compound	case	functional	remark	result
amorphous oxide of In and Ga in the atomic ratio 1:1	O atom (bonded to 4 In; 3.91 Å from the defect) at interstitial H (charge -1; as H on metal; nearest metals In at 1.7 Å, Ga at 2.7 Å, In at 2.8 Å, Ga at 2.8 Å and Ga at 3.4 Å)	r2SCAN	not checked against measurements; a learned potential made the glass; usually not the lowest form at this charge; without the cell's charged background, about 0.2 eV higher per unit of positive charge; with the core hole its sign may differ	initial-state O 1s core-level shift (CLS) from the mean O binding energy in the defect-free film -0.21 eV; initial-state ΔBE(O 1s) vs. the same atom without the defect 0.14 eV
amorphous In2O3	O atom (bonded to 3 In; 3.70 Å from the defect) at an O vacancy holding one H (charge +1; as H on metal; the missing O was bonded to 4 In; nearest metals In at 2.3 Å, In at 2.4 Å, In at 2.5 Å, In at 2.6 Å and In at 3.5 Å)	r2SCAN	not checked against measurements; a learned potential made the glass; without the cell's charged background, about 0.2 eV higher per unit of positive charge; with the core hole its sign may differ	initial-state O 1s core-level shift (CLS) from the mean O binding energy in the defect-free film 0.05 eV; initial-state ΔBE(O 1s) vs. the same atom without the defect 0.06 eV
amorphous Ga-Zn oxide (Ga:Zn = 1:2)	O atom (neighbours Ga at 1.87 Å (which has 4 O), Ga at 1.95 Å (4 O), Zn at 2.07 Å (4 O), Zn at 2.16 Å (4 O); 2.89 Å from the defect) at an O vacancy (charge +2; the missing O was bonded to 3 Zn; nearest metals Zn at 2.1 Å, Zn at 2.7 Å, Zn at 2.7 Å, Ga at 3.2 Å and Zn at 3.3 Å)	r2SCAN	not checked against measurements; a learned potential made the glass; includes a lasting rearrangement of the glass; without the cell's charged background, about 0.2 eV higher per unit of positive charge; with the core hole its sign may differ	initial-state O 1s core-level shift (CLS) from the mean O binding energy in the defect-free film 0.69 eV; initial-state ΔBE(O 1s) vs. the same atom without the defect 0.71 eV
a-InGaZnO (In:Ga:Zn = 3:2:1)	O atom (bonded to 1 In and 2 Ga; 3.03 Å from the defect) at an O vacancy (charge +2; the missing O was bonded to 1 In and 2 Ga; nearest metals In at 1.9 Å, Ga at 2.2 Å, Ga at 2.7 Å, Ga at 3.4 Å and Ga at 3.5 Å)	r2SCAN	not checked against measurements; a learned potential made the glass; includes a lasting rearrangement of the glass; without the cell's charged background, about 0.2 eV higher per unit of positive charge; with the core hole its sign may differ	initial-state O 1s core-level shift (CLS) from the mean O binding energy in the defect-free film -0.28 eV; initial-state ΔBE(O 1s) vs. the same atom without the defect -0.15 eV
a-InGaZnO (In:Ga:Zn = 1:3:6)	O atom (bonded to 1 In, 1 Ga and 2 Zn; 2.56 Å from the defect) at an O vacancy with one H 2.9 Å away (charge -1; as H on metal; the missing O was bonded to 1 Ga and 2 Zn; the metals nearest to the vacant site are Ga at 1.5 Å, Zn at 1.7 Å, Zn at 1.8 Å, Zn at 2.7 Å and Ga at 3.3 Å)	r2SCAN	not checked against measurements; a learned potential made the glass; metals trap two of the electrons, and in HSE06 such forms are almost never as stable as charge +1; without the cell's charged background, about 0.2 eV higher per unit of positive charge; with the core hole its sign may differ	initial-state O 1s core-level shift (CLS) from the mean O binding energy in the defect-free film 0.16 eV; initial-state ΔBE(O 1s) vs. the same atom without the defect -0.40 eV
a-InGaZnO (In:Ga:Zn = 1:4:1)	O atom (bonded to 2 Ga and 1 Zn; 2.90 Å from the defect) at interstitial H (charge +1; as a hydroxyl; nearest metals Zn at 2.4 Å, Ga at 2.5 Å, Ga at 2.5 Å, In at 2.7 Å and In at 2.8 Å)	r2SCAN	not checked against measurements; a learned potential made the glass; without the cell's charged background, about 0.2 eV higher per unit of positive charge; with the core hole its sign may differ	initial-state O 1s core-level shift (CLS) from the mean O binding energy in the defect-free film -0.21 eV; initial-state ΔBE(O 1s) vs. the same atom without the defect 0.12 eV
amorphous oxide of In and Ga in the atomic ratio 3:1	O vacancy (charge 0)	r2SCAN	not checked against measurements; a learned potential made the glass; with the core hole its sign may differ; some sites may ionize in a larger cell; some sites aren't minima in HSE06; some sites include a lasting rearrangement of the glass	defect-induced change in the average initial-state 1s binding energy of the same oxygen atoms within 4 Å of the defect (mean across 28 sites) 0.02 eV; initial-state O 1s core-level shift (CLS) in binding energy, averaged over O within a 4 Å radius of the defect versus the same atoms in the pristine host, lowest among 28 defect sites -0.21 eV; initial-state O 1s core-level shift (CLS) in binding energy, averaged over O within a 4 Å radius of the defect versus the same atoms in the pristine host, highest among 28 defect sites 0.19 eV; 1σ of the initial-state O 1s ΔBE across 28 sites (mean over O within 4 Å of the defect, vs. the same atoms without the defect) 0.08 eV
a-InGaZnO (In:Ga:Zn = 2:3:1)	O atom (bonded to 1 In and 2 Ga; 3.55 Å from the defect) at interstitial H (charge -1; as a hydroxyl; nearest metals Zn at 2.4 Å, Zn at 2.5 Å, In at 2.6 Å, Ga at 2.9 Å and Ga at 3.3 Å)	r2SCAN	not checked against measurements; a learned potential made the glass; metals trap two of the electrons, and in HSE06 such forms are almost never as stable as charge +1; includes a lasting rearrangement of the glass; without the cell's charged background, about 0.2 eV higher per unit of positive charge; with the core hole its sign may differ	initial-state O 1s core-level shift (CLS) from the mean O binding energy in the defect-free film -0.19 eV; initial-state ΔBE(O 1s) vs. the same atom without the defect 0.04 eV